Y5ScIn2N2 (I4/mmm) by r2SCAN+rVV10 (remark: doubtful: it includes the strain energy of another functional's geometry) -> enthalpy of mixing ΔH_mix from the Pm-3m end members Sc3InN and Y3InN 14.61 meV/atom